Within RPBE, ordered InAs0.5Sb0.5 in P-4m2 (at 3 GPa) is found to have a lowest optical phonon at the zone centre (negative if imaginary) of 39.65 cm⁻¹.

Within r2SCAN+D4, ordered In0.75Ga0.25N in Pm (+4.5% shear strain between [001] and [010]) is found to have an energy relative to the unstrained cell of 5.796 meV/atom and a shear stress of 2.864 GPa.